LuCsO2 (No. 194) by rMS-RPBEl -> formation enthalpy -2.41 eV/atom
Ni3Ru (No. 139) by PBEsol+SOC -> density of states N(E) averaged over approximately EF ± 0.2 eV 1.577 states/eV per atom
FrPtCl5F (Cm) by PET-MAD-S 1.6 (machine-learned potential) (remark: doubtful) -> formation enthalpy -1.18 eV/atom
Hf3CO2 (Immm), -2% biaxial strain in the (001) plane by PBEsol -> calculated electronic band gap 0.00 eV
NaK2As (No. 216) by LDA -> formation enthalpy -0.46 eV/atom
InCo (No. 221) by r2SCAN -> density of states N(E) averaged over approximately EF ± 0.2 eV 0.608 states/eV per atom, mean Fermi velocity ⟨vF⟩ 5.289 10⁵ m/s, spin polarisation near the Fermi level -30.05 %, maximum local spin moment 0.923 μ_B
SnZn2Mg2SiO8 (No. 12) by r2SCAN+rVV10 -> average electron effective mass 0.31 mₑ
LiCa2AsO (P4/mmm) by PBEsol+D3 (remark: without LO-TO splitting) -> maximum zone-center phonon frequency (no LO-TO splitting) 451 cm^-1
PdZrGe (No. 186) by optB86b-vdW -> formation enthalpy -0.84 eV/atom
PtTiGe (No. 189) by r2SCAN -> formation enthalpy -0.81 eV/atom
Al3In2As4Sb (No. 8), lattice fixed to that of In2Al3P4Sb by r2SCAN -> avg. NN distance rNN 2.446 Å, average of the 4 shortest interatomic distances from the As site 2.469 Å
Ga4SnBi2Se (I-42m) by vdW-DF-cx -> volume per atom 29.4 Å^3/atom
V2TiC2 (No. 166) by PBEsol -> volume per atom 10.4 Å^3/atom
LiNiYSi2 (No. 119) by PBEsol+DMFT -> max. long-lived d moment (PM state) 0.047 μ_B, largest instantaneous d-shell magnetic moment 0.984 μ_B, effective mass enhancement 1.093
Hg2Br3I (No. 8), 0.5 GPa by HSE06+D3 (remark: without LO-TO splitting) -> maximum zone-center phonon frequency (no LO-TO splitting) 248 cm^-1
SnGe5 (No. 156) by HSE06 -> calculated electronic band gap 0.00 eV
In3Ga2AlAs6 (Pmm2) by r2SCAN -> hole effective mass (harmonic mean over directions) 0.109 mₑ
Pd9Al2Mn (No. 164) by rVV10 (remark: doubtful: it includes the strain energy of another functional's geometry) -> MnPd3–AlPd3 mixing energy (Pm-3m endmembers as reference) -0.515 meV per atom
CoRu4Mo (No. 146), ε_biax = -0.8% in the (0001) plane by HSE06 -> volume per atom 13.0 Å^3/atom
wurtzite-derived Mg2PN3, ε_biax = +1% in the (100) plane by PBEsol -> static relative permittivity 9.8
Ti2NbNi (Cmmm) by r2SCAN -> volume per atom 15.3 Å^3/atom
As4S3O (P1), -3% biaxial strain in the (001) plane by LDA -> E(ε) − E(0) 12.68 meV per atom, ⟨σ∥⟩ (tension positive) -3.556 GPa
RhTa (No. 63) by r2SCAN -> calculated density 14.70 g/cc, avg. NN distance rNN 2.591 Å, a-axis length 2.899 Å, unit cell dimension b 9.979 Å, lattice constant c 4.433 Å, average of the 11 shortest interatomic distances from the Rh site 2.779 Å
Ag5Co (No. 123) by PBEsol -> lowest zone-center optical phonon frequency (negative if imaginary) 59.58 cm^-1
Cu4SrP2 (No. 166) by optB88-vdW -> volume per atom 16.0 Å^3/atom
LiNaSeO4 (No. 82) by PBEsol -> volume per atom 15.0 Å^3/atom
WSTe (No. 160), ε_biax = -1% in the (0001) plane by PET-MAD-S 1.6+D3(BJ) (machine-learned potential) -> E(ε) − E(0) 2.748 meV per atom, ⟨σ∥⟩ (tension positive) -2.156 GPa
AlTiSi (No. 189) by LDA -> calculated electronic band gap 0.00 eV
AlZnRhIr (No. 216) by r2SCAN-L -> density of states N(E) averaged over approximately EF ± 0.2 eV 0.257 states/eV per atom, mean Fermi velocity ⟨vF⟩ 8.924 10⁵ m/s
CaBaF4 (No. 36) by vdW-DF-C09 (remark: doubtful) -> hole effective mass (harmonic mean over directions) 4.149 mₑ
HgCu2BrCl2I (No. 1), ε_biax = +0.8% in the (001) plane by HSE06 -> a-axis length 5.942 Å, unit cell dimension b 5.994 Å, lattice constant c 6.837 Å, calculated density 5.002 g/cc, avg. NN distance rNN 2.442 Å, d_min(Cl–first shell) 2.326 Å
Cu2ZrSc (No. 99) by r2SCAN (remark: without LO-TO splitting) -> maximum zone-center phonon frequency (no LO-TO splitting) 229 cm^-1